hydroxylated m-HfO2(001) with 7.6 bridging OH per nm², reaction O-H* + (O)2SiCl2* → (O)3SiCl* + HCl (later ligand exchange; following O-H* + SiCl4 → O-SiCl3* + HCl and then O-H* + O-SiCl3* → (O)2SiCl2* + HCl; the grafted Si is bonded to three O of the surface), periodic cell with a 1.06 nm² cross section
functional: RPBE//r²SCAN+rVV10
remark: r2SCAN+rVV10 missed its lab check on barriers; the products lie above the transition state; the saddle covers only part of the step; the saddle may be that of another motion
activation barrier: 0.88 eV
overall barrier (largest rise from any state to a later one, desorption included): 1.32 eV

amorphous phase of In-Ga-Zn-O with 3:2:1 cation stoichiometry, Zn atom (bonded to 4 O; 3.69 Å from the defect) at an O vacancy (charge +2; the missing O was bonded to 1 In and 2 Ga; nearest metals Ga at 1.9 Å, Ga at 2.1 Å, In at 2.1 Å, In at 3.3 Å and Ga at 3.5 Å)
functional: r²SCAN
remark: not checked against measurements; a learned potential made the glass; includes a lasting rearrangement of the glass; without the cell's charged background, about 0.2 eV higher per unit of positive charge; with the core hole its sign may differ
initial-state Zn 1s binding-energy shift (relative to its element's mean in the defect-free film): 0.05 eV
initial-state Zn 1s binding-energy shift (relative to the same atom without the defect): 0.03 eV

cubic Al1 Ir1 in Pm-3m, Br_i, another low-energy site, Br with 2 Al and 4 Ir neighbors, 1.57 Å from the nearest ideal Al lattice position
functional: r²SCAN
remark: not checked against measurements; the real crystal is probably full of vacancies, unlike this ideal one; the small cell strains the interstitial, raising its energy
relative energy (above r2SCAN's most stable site, which has Br next to 2 Al and 4 Ir; without zero-point energy): 0.00 eV

gas-phase oxidative-addition TS for IrCl3 + N2H4 → Ir(NH2)2Cl3, on the S = 1 surface
functional: ωB97X-D3(BJ)
magnitude of the imaginary frequency: 768 cm-1
total Hirshfeld charge on the first reactant's atoms: -0.31 e
net spin population on the first reactant's atoms: 1.35

amorphous phase of In-Ga-Zn-O with 1:4:1 cation stoichiometry, O atom (bonded to 2 In and 1 Ga at 1.89 to 2.16 Å), defect-free, melt-quenched sample 4
functional: HSE06 on r²SCAN geometries
remark: such values missed their lab check; a learned potential made the glass
quadrupole coupling C_Q of ¹⁷O: 5.36 MHz

m-zirconia, (La_Zr + Ti_Zr) complex, charge -2, spin 1/2, about C1 symmetry, nucleus: Zr with 7 O at 2.05 to 2.32 Å, 3.55 Å from the atom with the most spin
functional: HSE
remark: hardly checked against measurements for such a metal; the isotropic part lacks core polarization
axial ⁹¹Zr hyperfine coupling b (A∥ = a + 2b): -0.34 MHz

amorphous phase of In-Ga-Zn-O with 10:1:1 cation stoichiometry, O atom (bonded to 2 In and 1 Zn; 2.63 Å from the defect) at interstitial H (charge +1; as a hydroxyl; nearest metals In at 2.7 Å, In at 2.7 Å, In at 2.9 Å, Zn at 3.1 Å and In at 3.1 Å)
functional: LAK on r²SCAN geometries
remark: such values missed their lab check; a learned potential made the glass
quadrupole coupling C_Q of ¹⁷O: 3.57 MHz

acidic Si–O hydrolysis (cluster: Si(OH)F2-OSi(OH)3, model for: SiO2, etchant: aq. H3O⁺), explicit solvation by 3 further H2O, 1 mol dm⁻³ etchant, by an associative mechanism
functional: PBE0-D3(BJ)/SMD//B3LYP-D4
remark: this method missed its lab check; in ωB97M-V/SMD it lies below a neighboring minimum, so is no barrier from that side; probably too high, as the hydronium must stay beside the bond
Gibbs energy of the third transition state relative to the separated reactants (H transfer, 25 °C): 70.1 kJ/mol

decomposition of chemisorbed or physisorbed RuF5 to surface-bound RuF4 and F on Al/Ru-terminated RuAl(110)
functional: r²SCAN+rVV10//rev-vdW-DF2
remark: this method puts whole depositions too far uphill; the energy of spin polarization is rev-vdW-DF2's; the slab's lower magnetic state isn't used
reaction energy (each species adsorbed separately): -0.94 eV

α-AlF3(01-12) with a single AlF3 ad-unit, ligand transfer F* + B(CH3)3 → CH3* + BF(CH3)2, which hands CH3 to the added Al atom (originally bonded to 5 F), lateral cell area of 1.92 nm²
functional: rev-vdW-DF2//r²SCAN+rVV10
remark: not checked against measurements; the product has a lower form
reaction energy (from the separated reactants to the separated products): 0.40 eV
desorption energy of the gaseous product: 0.49 eV

single zinc adatom at an A-type step, with its square microfacet, on Hf(0001)
functional: transition-state theory on r²SCAN+rVV10 with PBEsol's prefactor
remark: this method missed its lab check on barriers; the slab's magnetism may be an artefact
rate per path of hopping on the terrace (25 °C): 8.3e+08 s⁻¹
rate per path of hopping on the terrace (100 °C): 4e+09 s⁻¹
rate per path of hopping on the terrace (250 °C): 2.4e+10 s⁻¹
rate per path of hopping on the terrace (400 °C): 6.6e+10 s⁻¹

α-gallium nitride, (Zn_Ga + Zn_Ga) complex, charge 0, spin 1, about Cs symmetry, nucleus: Ga with 4 N at 1.93 to 1.95 Å, 1.93 Å from the atom with the most spin
functional: r²SCAN on HSE06 geometries
remark: probably depends on the cell's size; the isotropic part lacks core polarization; in a test radical the isotropic part was over 25% off the all-electron value
isotropic ⁶⁹Ga hyperfine coupling a: -51.2 MHz
axial ⁶⁹Ga hyperfine coupling b (A∥ = a + 2b): -0.61 MHz

MoF6 adsorbed on fluorinated rutile SnO2(110), with 4.7 terminal F and 4.7 bridging F per nm², coverage 0.78 per nm², intact
functional: rev-vdW-DF2//r²SCAN+rVV10
remark: not checked against measurements; depends on the slab's thickness
adsorption energy (negative if bound): -0.23 eV

clean (010) facet of β-Ga2O3, top Ga atom (originally bonded to 3 O) carrying 2 OiPr (the surface has 2 H on its O atoms), lateral cell area of 1.37 nm²
functional: r²SCAN+rVV10
remark: a state may be metastable; the surface is metastable, as it has a lower form
Bader charge of the Ga atom: 1.96 e
total Bader charge of the ligands: -1.26 e
outward displacement of the Ga atom: 0.31 Å
length of the Ga atom's shortest bond to the surface: 1.82 Å
number of the Ga atom's remaining bonds to the surface: 2

the reaction Si3H8* → SiH3SiH2* + SiH3* on Co/Si-terminated CoSi(100) precovered with 3.4 CH2CHCH2 per nm², 1.17 nm² cell
functional: harmonic transition-state theory on r²SCAN+rVV10//rev-vdW-DF2
remark: the same calculation in rev-vdW-DF2 missed its lab check on clean surfaces' barriers; the layer rearranges into a higher form than its reference, and a lower one may exist; it may split as it lands; the barrier may be far too high, as the path may not begin at the reactant's lowest pose; a lower path, on which other bonds change too, may exist; the slab's lower magnetic state isn't used
log10 of the forward rate constant in s⁻¹ (200 °C): -15.0
log10 of the forward rate constant in s⁻¹ (300 °C): -10.4
log10 of the forward rate constant in s⁻¹ (400 °C): -7.1

adsorbate-free Cu(100), O atom (bonded to 4 Cu of the surface) of adsorbed atomic O, at a coverage of 0.99/nm²
functional: r²SCAN ΔSCF on r²SCAN+rVV10 geometries
core-level O 1s binding energy (from the Fermi level, calibrated to one measured line): 529.26 eV

hexagonal niobium disilicide (NbSi2) in P6222, O_i diffusion, at the highest-energy saddle point for 3D diffusion, O coordinated by 2 Si and 1 Nb
functional: r²SCAN
remark: rough, from a coarse k-mesh
relaxation volume: 12.1 Å³

amorphous In-Ga-Zn oxide (In:Ga:Zn = 4:2:3), O atom (bonded to 4 In; 2.92 Å from the defect) at an O vacancy (charge +2; the missing O was bonded to 1 In, 1 Ga and 1 Zn; nearest metals In at 2.3 Å, Zn at 2.7 Å, Zn at 2.7 Å, Ga at 3.2 Å and Ga at 3.4 Å)
functional: r²SCAN
remark: not checked against measurements; a learned potential made the glass; includes a lasting rearrangement of the glass; without the cell's charged background, about 0.2 eV higher per unit of positive charge; with the core hole its sign may differ
initial-state O 1s binding-energy shift (relative to its element's mean in the defect-free film): 0.42 eV
initial-state O 1s binding-energy shift (relative to the same atom without the defect): 0.09 eV

surface step CH3CNC(CH)CH2* → CH2C(CH)N* + CH3C* on aluminum/copper-terminated θ-CuAl2(101)
functional: rev-vdW-DF2
remark: the surface itself rearranges
N-C distance in the transition state (breaking bond): 1.98 Å
magnitude of the transition state's imaginary frequency (rigid slab): 191 cm-1
net Bader charge on the adsorbate in the transition state: -3.69 e
zero-point correction to the forward barrier: -0.08 eV

ligand redistribution SiBr4(g) + SiH2Cl2(g) → SiHBr3(g) + SiHBrCl2(g)
functional: ωB97X-D3(BJ)
reaction entropy at 298 K and 1 bar: 21.3 J/(mol K)
zero-point contribution to the reaction enthalpy: 1.5 kJ/mol

wurtzite aluminum nitride, (Sc_Al + V_Al) complex, charge 0, spin 3/2, about Cs symmetry, nucleus: Al with 4 N at 1.88 to 1.89 Å, 1.89 Å from the atom with the most spin, mean of 2 alike
functional: DD-PBE0 on HSE06 geometries
quadrupole coupling eQVzz/h of ²⁷Al: 3.22 MHz
net spin on the atom (in its Voronoi cell): 0.004 electrons

elementary step Mo(C6H6)2* → Mo(C6H6)* + C6H6* on the Mo/N termination of β-Mo2N(001)
functional: r²SCAN+rVV10//rev-vdW-DF2
remark: this method puts whole depositions too far uphill; an adsorbed state has a lower form, perhaps behind a barrier
reaction energy (each species adsorbed separately): -2.89 eV

(0001) face of wurtzite-structure ZnO after hydroxylation, carrying 5.6 OH bridges per nm², C atom (in C2H6InO; bonded to 2 H, C and In) of the adsorbed product of the step O-InEt2* + H2O → O-InEt(OH)* + C2H6 (earlier: InEt3 binds at O-H and loses Et as C2H6), at a coverage of 0.92/nm²
functional: PBEsol ΔSCF on r²SCAN+rVV10 geometries
remark: not checked against measurements; the slab has an unscreened polarization field; the product may have lower forms
core-level C 1s binding-energy shift (relative to C bonded to 2 H, C and In in gaseous InEt3): -1.55 eV

α-quartz SiO2(0001) with 9.7 geminal silanols per nm², etch step (*O)SiF3 + FNO(g) → *ONO + SiF4(g) (FNO breaking the last Si-O back bond; once the site has reacted with 1 HF), 1.44 nm² cell
functional: r²SCAN+rVV10
highest occupied level of the slab (before the step, relative to vacuum): -8.18 eV
lowest unoccupied level of the slab (before the step, relative to vacuum): -1.93 eV
highest occupied level of the slab (after the step, with any gaseous product gone, relative to vacuum): -7.75 eV
lowest unoccupied level of the slab (after the step, with any gaseous product gone, relative to vacuum): -4.30 eV

uncovered TiN(100) substrate, one impact of a neutral 25 eV Ar atom, 0° incidence (along the surface normal), flight line 0.63 Å from N at the top and 1.49 Å from Ti 0.2 Å beneath the top, slab temperature 0 K, depth = distance below the highest host atom, negative if above
functional: r²SCAN molecular dynamics
remark: one trajectory, not a mean
depth of the projectile (at 41.2 fs): -0.59 Å
depth of the projectile (at 77.6 fs): -0.99 Å
depth of the projectile (at 99.6 fs): -1.62 Å
depth of the projectile (at 118.6 fs): -2.28 Å
depth of the projectile (at 149.9 fs): -3.56 Å
depth of the projectile (at 164.5 fs): -4.20 Å

4H-silicon carbide, (Sc_Si + Ti_Si) complex, 4H polytype, charge 0, spin 1/2, on the quasi-cubic site of Si and the quasi-cubic site of Si, about C1 symmetry, nucleus: Sc with 4 C at 2.08 to 2.17 Å, part of the defect, 2.17 Å from the atom with the most spin
functional: r²SCAN on HSE06 geometries
remark: transition-metal guests' couplings missed their lab check
isotropic ⁴⁵Sc hyperfine coupling a: 63.7 MHz
axial ⁴⁵Sc hyperfine coupling b (A∥ = a + 2b): 29.7 MHz

Nb_6 on β-Si3N4(10-10) (4.5 NH2 nm⁻² and 4.5 NH nm⁻²), most stable cluster geometry obtained, surface reaction not included
functional: r²SCAN+rVV10
remark: this method missed its lab check; rests on an intact structure that is metastable against reacting with the surface
binding energy per atom against isolated adatoms (positive if bound): 2.61 eV
energy to detach one atom as an isolated adatom: 3.60 eV
energy per atom relative to the bulk metal: 2.41 eV
binding energy per atom against free atoms (positive if bound): 4.35 eV
energy to split into adsorbed clusters of 4 and 2 atoms: 4.87 eV
energy to split into adsorbed clusters of 3 and 3 atoms: 4.63 eV

CH3CH2I* → CH3CHI* + H* on Ir(111) precovered with 7.8 CO/nm², simulation cell of 1.03 nm² in the surface plane
functional: rev-vdW-DF2
remark: not checked against measurements; the layer rearranges into a higher form than its reference, and a lower one may exist; an adsorbed state may be short-lived
reaction energy (each species adsorbed separately): 0.37 eV

a free-standing (001) film of 6 cation layers cut from polar orthorhombic (Pca21) ZrO2, polar axis c, 1×2 cell, with 2 × (OH⁻ added on the positive face and H⁺ added on the negative face), doped with 2 Ga for Zr and 1 O vacancy per 53 Å² cell, dopants in the outermost cation layer at the polarization's positive face
functional: r²SCAN+rVV10
remark: not checked against measurements; includes a lasting rearrangement of the host
solution energy (taking up β-Ga2O3 and giving off monoclinic ZrO2): 0.147 eV per Ga

alpha-Al2O3 in R-3c, Re on Al's site, charge +1, spin 3/2, about C3 symmetry, nucleus: Al with 6 O at 1.84 to 1.99 Å, 3.56 Å from the atom with the most spin, mean of 3 alike
functional: DD-PBE0 on HSE06 geometries
remark: the isotropic part lacks core polarization
isotropic ²⁷Al hyperfine coupling a: 4.19 MHz
axial ²⁷Al hyperfine coupling b (A∥ = a + 2b): 0.73 MHz

bare (110) facet of InAs, band of the antisymmetric C-H stretch of CH3 bonded to Si (6 modes per cell) at the reacting site after the step SiMe3(NMe2) → SiMe3* + NMe2*, lateral cell size 1.6 nm²
functional: rev-vdW-DF2
remark: not checked against measurements; the product may have lower forms
infrared intensity (per cell, field normal to the surface): 13 km/mol

reaction of SiH2ClN(CH3)2 with HCl to form SiHCl2N(CH3)2 and H2 in the gas phase
functional: r²SCAN-D4//ωB97X-D3(BJ)
reaction enthalpy at 298 K: -93.3 kJ/mol